* K6RbCs2P3 [Pmmn, no. 59], (301)-oriented surface: DFT (r2SCAN) surface energy 0.25 J/m²
* CaIrGe2 [Cmcm]: DFT (r2SCAN) formation energy -0.62 eV per atom
* NiLa2SrTe5 [Cm, no. 8]: DFT (r2SCAN) magnetic moment 0.00 μB per atom
* BiSc2O5 [P1]: r2SCAN+rVV10 density 6.15 g/cm³, energy above competing phases 73 meV/atom, cohesive energy 5.97 eV/atom
* PtLa2O5 [P42/m, no. 84]: DFT (r2SCAN) volume 15.5 Å³ per atom
* NbAsO3 [P21/m]: r2SCAN+rVV10 formation energy -2.17 eV per atom
* SrSb2Te4 [Cmcm, no. 63]: DFT (r2SCAN) formation energy -0.59 eV per atom
* AlNiGe2 [P-3m1, no. 164]: DFT (r2SCAN) volume 17.3 Å³ per atom